Computed values

* amorphous multicomponent oxide with In, Ga and Zn cations in a mole ratio of 4:2:3, Ga atom (with a share of the trapped electrons; neighbours O at 1.84, 1.90 and 2.02 Å; nearest metal Zn at 2.50 Å; 1.49 Å from the defect) at an O vacancy (charge 0; the missing O was bonded to 1 In, 1 Ga and 2 Zn; nearest metals Ga at 1.5 Å, Zn at 1.7 Å, Zn at 2.1 Å, In at 2.4 Å and Zn at 3.4 Å): r2SCAN ΔSCF (remark: not checked against measurements; a learned potential made the glass) Ga 2p XPS binding energy shift vs. the mean over Ga atoms in the defect-free film -0.45 eV
* Si (Fd-3m), Cl_i at the Frank partial (vacancy type), Burgers vector 1/3⟨111⟩, line along ⟨110⟩, fault plane (111), core structure: 5/7 ring, with every atom fourfold, one defect per 15.4 Å of line: dielectric-dependent r2SCAN hybrid on r2SCAN geometries (remark: the same calculation in r2SCAN missed its lab check) defect–dislocation binding energy for q = +1, positive for attraction 2.27 eV
* monoclinic ZrO2 (P21/c), Hf–Ti defect pair (Hf_Zr–Ti_Zr), charge -2, spin 1, about C1 symmetry, nucleus: O with 2 Zr at 2.11 to 2.20 Å, 1 Hf at 2.12 Å and 1 Ti at 2.31 Å, 2.31 Å from the atom with the most spin: DFT-HSE06 ¹⁷O HFC principal value A_ii (lowest in magnitude) 0.89 MHz, intermediate-magnitude principal value of the ¹⁷O hyperfine tensor 1.55 MHz, ¹⁷O A-tensor eigenvalue of largest magnitude 2.45 MHz, A_iso^core(¹⁷O) 0.06 MHz
* H interstitial in amorphous Ga-Zn-O (Ga:Zn = 1:5), model 7 (150 atoms/cell): HSE06 (relaxed in HSE06) + transition-state theory with r2SCAN prefactors (remark: a learned potential made the glass; the activation energy is too high, to judge by measurements) lg(D_0 / cm² s⁻¹), charge state +1, Arrhenius fit over 100–400 °C -0.9
* reaction Rh(CH2CHCH2)(CO)2* → Rh(CO)2* + CH2CHCH2* on Si-terminated MnP-type RhSi(011) (axes b < a < c) precovered with 7.6 CH3 per nm², supercell area of 1.58 nm²: RPBE//rev-vdW-DF2 (remark: the layer rearranges into a higher form than its reference, and a lower one may exist; the saddle has no imaginary mode on a rigid slab; the search may have missed a lower arrangement of the layer; the reactant is unbound in this method, so this means little) activation energy from the adsorbed reactant 0.03 eV
* reaction Rh(hfac)(CO)2* + O* → Rh(CO)2* + CF3C(O)2CHC(CF3)O* on Rh(100), hfac: hexafluoroacetylacetonate: rev-vdW-DF2 (remark: this method missed its lab check; only an estimate, as no saddle converged) energy barrier measured from the isolated adsorbed reactants 1.18 eV
* SiH3SiH2 on the Ni/Si-terminated (111) surface of NiSi at an initial PF3 coverage of 2.6 nm⁻², supercell area of 1.16 nm²: optB88-vdW//rev-vdW-DF2 (remark: the same calculation in rev-vdW-DF2 missed its lab check on clean surfaces) energy of formation from SiH4(g) and H2(g) -0.83 eV, ΔΔE_ads vs. clean surface (positive = weaker binding) 0.18 eV
* sinoite (Si2N2O), P–P defect pair (P_Si–P_Si), charge -1, spin 1/2, about C1 symmetry, nucleus: Si with 1 O at 1.62 Å and 3 N at 1.71 to 1.74 Å, 2.63 Å from the atom with the most spin: DFT-HSE06 (remark: this charge is never the stable one) local spin population from Voronoi analysis 0.017 electrons, integrated s spin density inside the atomic PAW sphere 0.001 electrons, PAW-sphere p spin population of the atom 0.003 electrons, atomic d spin population ρ_d (PAW sphere) 0.004 electrons
* atomic H adsorbed on Al/Ni-terminated NiAl(110) precovered with 1.2 iPr-amd per nm², 1.64 nm² cell, iPr-amd: N,N'-diisopropylacetamidinate: optB88-vdW//rev-vdW-DF2 (remark: the same calculation in rev-vdW-DF2 missed its lab check on clean surfaces; the clean surface's cell may differ in width) ΔΔE_ads vs. clean surface (positive = weaker binding) -0.06 eV
* F at an interstitial site in a-In2O3, at a site where it rests at charge -1 as a fluoride ion, with F bonded to In at 2.20 Å, In at 2.27 Å, In at 2.45 Å, In at 2.48 Å, Fermi level at the conduction band minimum, against ½F2: DFT-r2SCAN (remark: a learned potential made the glass; not checked against measurements; one site in one model) charged-state formation energy (q = -1) -2.55 eV
* 4H-SiC (P63mc), vanadium (V, which isn't a vacancy) on Si's site next to interstitial H, 4H polytype, charge +1, spin 1/2, on the quasi-cubic site of Si, about C1 symmetry, nucleus: Si with 4 C at 1.85 to 1.95 Å and 1 V at 2.62 Å, 2.62 Å from the atom with the most spin: PBEsol on HSE06 geometries local spin population from Voronoi analysis 0.025 electrons
* amorphous multicomponent oxide with In, Ga and Zn cations in a mole ratio of 10:1:1, In atom (bonded to 6 O; to 5 O without the defect; 2.84 Å from the defect) at an O vacancy holding two H (charge +2; as one H on metal and a hydroxyl; the missing O was bonded to 2 In and 1 Ga; nearest metals Ga at 1.8 Å, In at 2.0 Å, In at 2.3 Å, In at 3.2 Å and In at 3.5 Å): DFT-r2SCAN (remark: not checked against measurements; a learned potential made the glass; without the cell's charged background, about 0.2 eV higher per unit of positive charge; with the core hole its sign may differ) In 1s BE shift (initial state only) vs. mean In BE of the defect-free film 0.59 eV, initial-state In 1s core-level shift (CLS) from the same atom's binding energy in the pristine structure 0.41 eV
* MgO (Fm-3m), Pt on Mg's site, net spin 2 μB at charge 0 and 1 μB at charge -1: DFT-r2SCAN (remark: such values missed their lab check) ΔE_rel at q = 0, initial geometry q = -1 1.45 eV, dimensionless Huang–Rhys coupling constant S for the defect relaxing in charge state 0 from its charge -1 geometry 26, effective harmonic phonon energy of the q = 0 potential energy curve in the 0/-1 configuration coordinate diagram 48 meV, ΔE_rel at q = -1, initial geometry q = 0 1.45 eV, dimensionless Huang–Rhys coupling constant S for the defect relaxing in charge state -1 from its charge 0 geometry 26, effective harmonic phonon energy of the q = -1 potential energy curve in the 0/-1 configuration coordinate diagram 49 meV
* alpha-Al2O3 (R-3c), C–Mg defect pair (C_Al–Mg_Al), charge +3, C1 symmetry, local vibrational mode: the 3rd highest of 3, mostly of atoms other than the defect's C: RPBE at r2SCAN's lattice (remark: its lab check passed, but had no case like this; the ground state's spin is unsure) harmonic wavenumber ν̃ 1037 cm-1
* HF-mediated Si–O bond cleavage of SiH3-OH in water, 3 extra explicit H2O, [etchant] = 1 M, associative pathway: ωB97M-V/C-PCM//B3LYP-D4 (remark: this method missed its lab check) ΔG of the second intermediate vs. separated reactants (adduct, 25 °C) 3.2 kJ mol⁻¹, Gibbs energy ΔG of the post-reactive complex relative to the reactants at infinite separation (25 °C) 14.2 kJ mol⁻¹
* (110) surface of germanium with every outermost atom terminated by a single hydrogen atom, etch step (*Ge)(*GeH)2Ge• + CCl4(g) → (*Ge)(*GeH)2GeCl + CCl3(g) (the dangling bond taking Cl from CCl4), cell area 1.36 nm²: r2SCAN+rVV10 (remark: not checked against measurements) adsorption energy E_ads before reaction (negative = exothermic) -0.34 eV, energy of the separated products relative to the separated reactants -1.00 eV, reaction energy from separated reactants to adsorbed products -1.27 eV, energy required to desorb the volatile reaction product 0.26 eV
* zeta-Nb2O5, Pb substitutional on Nb (Pb_Nb): DD-RSH-CAM shortest Pb–O bond length, q = +1 2.08 Å, Pb off-site displacement, q = +1 0.13 Å, shortest Pb–O bond length, q = 0 2.07 Å, Pb off-site displacement, q = 0 0.17 Å, shortest Pb–O bond length, q = -1 2.03 Å, Pb off-site displacement, q = -1 0.07 Å
* unmodified iridium (111), ordered monolayer of the thiol C11H25NS (R-SH → RS* + ½ H2, R = 11-aminoundecyl), 1-molecule cell, 3.93 molecules/nm²: r2SCAN+rVV10 on rev-vdW-DF2 geometries (remark: not checked against measurements) Φ_bare 5.63 eV
* amorphous InZnO_x (In/Zn = 5/1), O atom (bonded to 3 In and 1 Zn at 2.11 to 2.19 Å), defect-free, melt-quenched sample 3: HSE06 on r2SCAN geometries (remark: such values missed their lab check; a learned potential made the glass) ¹⁷O QCC (C_Q) -1.19 MHz
* amorphous multicomponent oxide with In, Ga and Zn cations in a mole ratio of 1:1:2, O atom (bonded to 1 Ga and 3 Zn at 1.86 to 2.00 Å), defect-free, melt-quenched sample 7: HSE06 on r2SCAN geometries (remark: such values missed their lab check; a learned potential made the glass) ¹⁷O QCC (C_Q) 1.68 MHz
* dissociation of adsorbed CH3OH into CH2OH* and H* on Al-terminated Ni2Al3(10-11): optB88-vdW//rev-vdW-DF2 (remark: not checked against measurements) ΔE_rxn (species adsorbed separately) -0.58 eV
* amorphous SiO2 with 4.1 F per nm², ligand transfer F* + SiCl(CH3)3 → Cl* + SiF(CH3)3, which hands Cl to a top Si atom (originally bonded to 3 O and 1 F), 1.45 nm² cell: r2SCAN+rVV10 (remark: one patch of a glass that a learned potential made; the surface is metastable, as it has a lower form) zero-point energy contribution to the activation energy from the adsorbed state -0.01 eV, zero-point correction to the apparent activation barrier, measured from the separated reactants 0.02 eV, zero-point energy correction to the pre-reaction adsorption energy 0.03 eV, ZPE correction to the reaction energy (separated reactants → separated products) -0.01 eV
* bare monoclinic HfO2(-111), gain peak (mostly the antisymmetric C-H stretch of CH3 bonded to Si) in the infrared difference spectrum (after less before, reacting groups only, field normal to the surface, 20 cm-1 line width) of the step SiMe2(NMe2)2 → SiMe2(NMe2)* + NMe2*, 1.3 nm² cell: r2SCAN+rVV10 (remark: not checked against measurements; the product may have lower forms) integrated absorption intensity A gained per cell, as for one IR line of equal height 9.1 km/mol
* Ta4N3 (I4/mmm), Cd substitutional on N (Cd_N), ordered-vacancy NaCl-type structure, most stable of the symmetry-inequivalent sites: optB86b-vdW on r2SCAN geometries (remark: not checked against measurements) solution energy of Cd relative to bulk Cd and N2 9.87 eV